{"compound": "H-passivated Ge(111), one H per top Ge, with 1.6 nm⁻² O added by adsorption", "system": "removal of one surface atom as Ge(g), in-plane supercell area: 1.25 nm2", "method": "HSE06//r²SCAN+rVV10", "remark": "not checked against measurements; an upper bound", "removal energy (at the easiest site found, with any ligands taken from the surface) [eV]": 5.40}